DFT results

Mg4InPSe4 [P63mc] was studied in r2SCAN+rVV10, where its formation energy equals -1.21 eV/atom.